First-principles data

compound, symmetry, functional, remark, heat of formation [eV atom⁻¹], observed
monoclinic Cu3AsS4, "Pm, no. 6", HSE06, doubtful: it includes the strain energy of another functional's geometry, -0.1, "Cu3AsS4 (enargite, Pmn21): formation enthalpy = -179 kJ/mol (298.15 K)"